RPBE gives the (0001) surface of rhombohedral Bi₂AsTe in R-3m an Ead of H using RPBE of 0.61 eV.

RPBE predicts that the (0001) surface of rhombohedral zirconium monoboride in R-3m has an Ead of H using RPBE of -1.06 eV, a ΔE_ads(CH₃) at the RPBE level of -0.21 eV and a RPBE adsorption energy of H relative to that of CH₃ of -0.85 eV.

RPBE predicts that the (11-21) surface of hexagonal titanium germanide (Ti₂Ge) in P-62m has an Ead of H using RPBE of -1.20 eV, a ΔE_ads(OH) at the RPBE level of -2.45 eV and a RPBE adsorption energy of H relative to that of OH of 1.25 eV.

RPBE predicts that the (001) surface of Ca5Pd2Sb in I4/mcm has an Ead of H using RPBE of -0.38 eV.

RPBE predicts that tetragonal Ac-Au-Pb compound Ac₂Au₂Pb in P4/mbm has an Ead of H using RPBE of -0.207 eV, a ΔE_ads(CO) at the RPBE level of -0.48 eV and a RPBE adsorption energy of H relative to that of CO of 0.28 eV.

RPBE gives the (01-12) surface of trigonal iron cobalt silicide (Fe₂Co₃Si) in P-3m1 (slab: large) an Ead of H using RPBE of -0.55 eV, an Ead of N using RPBE of -0.32 eV and a DFT-RPBE ΔΔE_ads(H − N) of -0.226 eV.

RPBE predicts that the (111) surface of L12 Ni₃Sn in Pm-3m has an Ead of H using RPBE of -0.71 eV, a ΔE_ads(OH) at the RPBE level of 0.18 eV and a RPBE adsorption energy of H relative to that of OH of -0.89 eV.

RPBE predicts that the (001) surface of tetragonal ruthenium osmium zinc silicide (Ru₃Os₂ZnSi₄) in P4/mmm has an Ead of H using RPBE of -0.66 eV, a ΔE_ads(NH₂) at the RPBE level of -0.84 eV and a RPBE adsorption energy of H relative to that of NH₂ of 0.18 eV.

RPBE gives the (112) surface of tetragonal Nd-Au-Ga compound NdAuGa₃ in I4mm an Ead of H using RPBE of -0.01 eV.

RPBE gives the (112) surface of tetragonal Rh-Pt compound RhPt₃ in I4/mmm an Ead of H using RPBE of -0.35 eV, an Ead of S using RPBE of -1.663 eV and a DFT-RPBE ΔΔE_ads(H − S) of 1.31 eV.

RPBE gives the (110) surface of orthorhombic palladium boride (Pd₂B) in Pnnm an Ead of H using RPBE of -0.14 eV, a ΔE_ads(OH) at the RPBE level of -0.41 eV and a RPBE adsorption energy of H relative to that of OH of 0.27 eV.

RPBE predicts that Nb3WMo6 in P21/m has an Ead of H using RPBE of -0.75 eV, an Ead of N using RPBE of -1.79 eV and a DFT-RPBE ΔΔE_ads(H − N) of 1.039 eV.

RPBE gives the (103) surface of orthorhombic hafnium niobium carbide (HfNb₂C₂) in Immm an Ead of H using RPBE of -0.74 eV.

RPBE predicts that the (111) surface of monoclinic strontium ruthenium oxide (Sr₂Ru₃O₈) in C2/m has an Ead of H using RPBE of -0.78 eV.

RPBE gives triclinic Ni₈GeSi₇ in P-1 an Ead of H using RPBE of -0.38 eV.

RPBE predicts that the (111) surface of triclinic Mn₄Al₁₁ has an Ead of H using RPBE of -0.35 eV, an Ead of N using RPBE of -0.86 eV and a DFT-RPBE ΔΔE_ads(H − N) of 0.508 eV.

RPBE gives the (100) surface of monoclinic Nd-Pd-Sn compound Nd₃Pd₅Sn₅ in C2/m an Ead of H using RPBE of 0.00 eV, a ΔE_ads(OH) at the RPBE level of -1.20 eV and a RPBE adsorption energy of H relative to that of OH of 1.20 eV.

RPBE gives monoclinic hafnium zirconium nitride (Hf₃ZrN₂) in Pm (slab: large) an Ead of H using RPBE of -1.13 eV.

RPBE gives the (10-11) surface of epsilon-Mg₂₃Al₃₀ an Ead of H using RPBE of -0.16 eV.

RPBE gives the (0001) surface of Mg4Pt2AlSi in P-6m2 an Ead of H using RPBE of -0.19 eV.

RPBE predicts that the (112) surface of TaCo2B4 in Immm has an Ead of H using RPBE of -0.32 eV, a ΔE_ads(OH) at the RPBE level of -0.62 eV and a RPBE adsorption energy of H relative to that of OH of 0.30 eV.

RPBE predicts that rhombohedral Pb-Bi compound Pb₄Bi in R-3m (remark: +0.52 eV and +0.61 eV on other faces) has an Ead of H using RPBE of 0.72 eV.

RPBE gives the (100) surface of orthorhombic lithium cobalt nitride (LiCoN) in Pnma an Ead of H using RPBE of 0.00 eV.

RPBE predicts that the (001) surface of MoSi2-type Zr₂Pd in I4/mmm has an Ead of H using RPBE of -0.598 eV.